First-principles data

* TaIr [Pm-3m]: DFT-LDA (remark: without LO-TO splitting) top zone-centre optical mode 70 cm⁻¹
* monoclinic BrCa4ClH6 [C2/m], +1.5% strain applied along the [010] axis: DFT (PBEsol) mean atomic volume 14.1 Å³/atom
* orthorhombic Hg2SeSn2Te3 [Cmmm]: DFT (PBEsol) formation energy per atom -0.20 eV/atom
* cubic Co2MnZn [Fm-3m]: HSE06 hybrid DFT density of electronic states g(E) within roughly 0.2 eV on either side of the Fermi level 0.318 states/eV per atom, electron spin polarization in an energy window around EF -17.88 %, largest local magnetic moment (spin contribution) 3.973 μB
* Mn3Fe2IrSi6 [C2/m]: r2SCAN meta-GGA formation energy per atom -0.25 eV/atom
* tetragonal Nb5Ni2 [I4/mmm]: DFT (PBEsol) density of electronic states g(E) within roughly 0.2 eV on either side of the Fermi level 1.019 states/eV per atom
* tetragonal AgAl3Pr [I4mm]: TM (remark: doubtful: the cell isn't fully relaxed) density of electronic states g(E) within roughly 0.2 eV on either side of the Fermi level 1.532 states/eV per atom, electron spin polarization in an energy window around EF 77.03 %, largest local magnetic moment (spin contribution) 2.078 μB
* rhombohedral CrLa2MgO6 [R-3], +1.6% (0001) biaxial strain, out-of-plane dimension fixed: MACE-MPA-0 (machine-learned potential) E(ε) − E(0) 7.196 meV/atom, average in-plane normal stress (+ tensile, − compressive) 5.734 GPa
* Al5P2As2Sb [C2]: DFT-LDA (remark: doubtful: it includes the strain energy of another functional's geometry) formation energy per atom -0.45 eV/atom
* orthorhombic CH3GeNO [Pnma]: DFT (PBEsol) directionally averaged hole effective mass (harmonic mean) 2.552 m0
* trigonal manganese disulfide [P-3m1], (0001) biaxial strain, ε = +3.6%: rev-vdW-DF2 net spin moment 0.96 Bohr magnetons per atom
* monoclinic C12H8AuN5O3 [C2]: DFT-LDA electron effective mass m* 3.29 m0